DFT results

With hybrid DFT (HSE06), we obtain for C on Si's site near the interface of nitrided SiO2 on the polar faces of 4H-SiC (0.7 Å into the 4H-SiC from interface 1, the Si face, (0001), of 4H-SiC against nitrided SiO2, at a site bonded to 3 C + 1 N) (remark: one site in one model; this method missed its lab check) an E(+1/0) − EV in terms of the 4H-SiC valence band edge of 0.36 eV, an EC − ε(+1/0) of 4H-SiC of 2.77 eV, an Et − Ev (+1/0), a-SiO2 of 2.91 eV, an EC − Et (+1/0, a-SiO2) of 4.56 eV, an E(0/-2) − EV in terms of the 4H-SiC valence band edge of 3.12 eV and an EC − ε(0/-2) of 4H-SiC of 0.02 eV.